1. (100) Al2Cu9Y3 surface (space group Immm, no. 71): r2SCAN work function 3.95 eV
2. (112) Ru4SiV3 surface (space group P4/mmm, no. 123): r2SCAN work function 4.63 eV